Calculated properties

| formula | symmetry | case | theory | remark | vacuum work function [eV] | experiment |
|---|---|---|---|---|---|---|
| PtNi2 | C2/m | (010) surface, 5.5 Å film | HSE06 hybrid DFT | doubtful | 4.54 | - |
| Cu₃Pt(100) surface | I4/mmm | 7.4 Å thin film | r2SCAN+SOC | - | 4.91 | - |
| Sc₂SbTe(11-20) surface | R-3m | 6.2 Å thin film | HISS | - | 3.63 | - |
| Pd4Au3Sn | I4/mmm | (100) surface, 4.2 Å film | rev-vdW-DF2 | - | 5.16 | - |
| Co | P6/mmm | (0001) surface, 3.2 Å film | HISS | doubtful: the cells may be in different spin or electronic states, so their differences needn't come from the stated change | 4.05 | Co (P63/mmc): work function 5.2 eV (single crystal, (0001) face, angle-resolved photoemission) |
| GaAgMgCa(110) surface | F-43m | 9.8 Å thin film | HSE06 hybrid DFT | - | 3.15 | - |
| TiScGe₄ | - | thin (010)-oriented layer, roughly 9 angstroms thick, using the ordered phase's crystallographic axes, outermost scandium atoms replaced by lanthanum | HSE06 hybrid DFT | doubtful | 3.77 | - |
| Zn₃Au₂Y₃(110) surface | Cmcm | 8.1 Å thin film | r2SCAN+SOC | - | 3.47 | - |
| Co₄LaCaP₄(101) surface | P4/mmm | 10.6 Å thin film | DFT (PBEsol) | - | 4.57 | - |
| InAlPSb | P21/m | (001) surface, 9.7 Å film | r2SCAN+SOC | - | 4.38 | - |
| Pd₃Pt₄(100) surface | Immm | 5.5 Å thin film | r2SCAN meta-GGA | - | 5.30 | - |
| Sr2PdCuAs2 | P-6m2 | (11-20) surface, 6.3 Å film | DFT (PBEsol) | - | 3.73 | - |
| CaBa₅(010) surface | Amm2 | 6.4 Å thin film | r2SCAN+SOC | - | 2.38 | - |
| Al₃NiMn₂(110) surface | P4/mmm | 3.9 Å thin film | DFT (PBEsol) | - | 4.60 | - |
| Ga₂NiRhLa(100) surface | P4/nmm | 4.3 Å thin film | HISS | - | 2.63 | - |
| AgRhSr₄ | - | thin (010)-oriented layer, roughly 14 angstroms thick, using the ordered phase's crystallographic axes, outermost strontium atoms replaced by barium | HSE06 hybrid DFT | - | 2.42 | - |